Computed values

monoclinic HfZrN₂ [C2/m, monoclinic], (010) slab, 6.4 Å film by DFT-PBE → surface energy per unit area 2.39 J m⁻²
HfTi5N6 [C2/m], (100) surface, 19.4 Å film by DFT-r2SCAN → surface energy per unit area 1.80 J m⁻²
zincblende cadmium telluride [F-43m, cubic], (110) slab, 7.0 Å film by revPBE (remark: doubtful: it includes the strain energy of another functional's geometry) → surface energy per unit area 0.15 J m⁻²
FeCoAs2 [Pmn21], (100) surface, 6.8 Å film by DFT-PBEsol (remark: doubtful) → surface energy per unit area 1.92 J m⁻²
orthorhombic ReCoB [Pnma, orthorhombic], (100) slab, 11.1 Å film by SevenNet-l3i5 (machine-learned potential) → surface energy per unit area 3.24 J m⁻²
Fe4Ni [I4/mmm], (001) surface, 7.1 Å film by revPBE (remark: doubtful: it includes the strain energy of another functional's geometry) → surface energy per unit area 2.63 J m⁻²
zincblende aluminum arsenide [F-43m, cubic], (110) slab, 16.2 Å film by DFT-r2SCAN (remark: doubtful: it includes the strain energy of another functional's geometry) → surface energy per unit area 0.86 J m⁻²
orthorhombic titanium dioxide [Pnma, orthorhombic], (001) slab, 13.5 Å film by DFT-PBE (remark: doubtful: it includes the strain energy of another functional's geometry) → surface energy per unit area 0.65 J m⁻²; vs experiment: TiO2 (rutile, P42/mnm): mean surface energy = 2.2 J/m² (anhydrous surface)
Ti2CN [P4/mmm], (110) surface, 4.2 Å film by DFT-PBE (remark: doubtful: it includes the strain energy of another functional's geometry) → surface energy per unit area 1.50 J m⁻²
Na2LiSn [P63/mmc], (10-10) surface, 8.7 Å film by DFT (LDA) → surface energy per unit area 0.74 J m⁻²
brizziite (sodium antimonate), (11-20) slab, 5.3 Å film by CHGNet 0.3.0 (machine-learned potential) → surface energy per unit area 0.75 J m⁻²
TaNbCN [R-3m], (11-20) surface, 6.3 Å film by DFT-PBEsol → surface energy per unit area 3.01 J m⁻²
rhombohedral Al₂PAs [R3m, rhombohedral], (11-20) slab, 3.9 Å film by DFT-r2SCAN (remark: doubtful: it includes the strain energy of another functional's geometry) → surface energy per unit area 0.75 J m⁻²
AuO2 [I41/amd], (001) surface, 11.8 Å film by DFT-PBEsol → surface energy per unit area 1.51 J m⁻²
tetragonal TeSe [P4/mmm, tetragonal], (110) slab, 11.5 Å film by optB88-vdW → surface energy per unit area 0.35 J m⁻²
rhombohedral Ga₃Al₂As₅ [R3m, rhombohedral], (11-20) slab, 4.1 Å film by DFT-PBE → surface energy per unit area 0.49 J m⁻²
SrMg₂ Laves phase, (10-10) slab, 16.8 Å film by DFT-PBE → surface energy per unit area 0.55 J m⁻²
carobbiite (potassium fluoride), (001) slab, 8.1 Å film by PET-MAD-S 1.6+D3(BJ) (machine-learned potential) → surface energy per unit area 0.34 J m⁻²
theta-Al₂Cu, (100) slab, 6.1 Å film by PET-OMAD-S (machine-learned potential) → surface energy per unit area 1.43 J m⁻²
orthorhombic PtPdSi₂ [Pmn2₁, orthorhombic], (100) slab, 3.5 Å film by DFT-PBE (remark: doubtful: it includes the strain energy of another functional's geometry) → surface energy per unit area 1.16 J m⁻²
face-centered cubic aluminum, (111) slab, 16.3 Å film by MEAM (force field) → surface energy per unit area 0.63 J m⁻²; vs experiment: Al (Fm-3m): mean surface energy = 0.98 J/m² (solid-vapor surface)
rhombohedral WSiC₂ [R3m, rhombohedral], (11-20) slab, 7.8 Å film by DFT-PBEsol (remark: doubtful: it includes the strain energy of another functional's geometry) → surface energy per unit area 2.27 J m⁻²
SnGeSSe [R3m], (11-20) surface, 6.0 Å film by DFT-PBE (remark: doubtful: it includes the strain energy of another functional's geometry) → surface energy per unit area 0.40 J m⁻²
wurtzite indium arsenide [P6₃mc, hexagonal], (10-10) slab, 7.6 Å film by MACE-MPA-0 (machine-learned potential) → surface energy per unit area 0.42 J m⁻²; vs experiment: InAs (F-43m): surface energy = 0.43 J/m² (single crystal, (110) face, indentation)
trigonal CuAl₃ [P-3m1, trigonal], (10-10) slab, 7.3 Å film by EAM (force field) → surface energy per unit area 0.94 J m⁻²
cubic nickel [Fm-3m, cubic], (001) slab, 3.5 Å film by DFT-PBE (remark: doubtful: it includes the strain energy of another functional's geometry) → surface energy per unit area 2.21 J m⁻²; vs experiment: Ni (fcc, Fm-3m): mean surface energy = 2.27 J/m² (best value, extrapolated to 0 K)
trigonal InGaAl₂N₄ [P3m1, trigonal], (11-20) slab, 4.9 Å film by SevenNet-l3i5 (machine-learned potential) → surface energy per unit area 1.59 J m⁻²
Cu2O [Pn-3m], (111) surface, 7.3 Å film by DFT-PBEsol → surface energy per unit area 0.93 J m⁻²
trigonal CaZn₂Sb₂ [P-3m1, trigonal], (11-20) slab, 9.0 Å film by DFT-PBE → surface energy per unit area 0.43 J m⁻²
alpha-quartz SiO2 [P3221], (0001) surface, 7.4 Å film by PBE+D3 (remark: doubtful: it includes the strain energy of another functional's geometry) → surface energy per unit area 2.30 J m⁻²; vs experiment: SiO2 (quartz, P3121): mean surface energy = 0.78 J/m² (powder)
CdSnO3 [Pnma], (001) surface, 8.3 Å film by LAK (remark: doubtful: it includes the strain energy of another functional's geometry) → surface energy per unit area 1.37 J m⁻²
orthorhombic In₂BAs₃ [Imm2, orthorhombic], (100) slab, 5.9 Å film by DFT-r2SCAN → surface energy per unit area 0.54 J m⁻²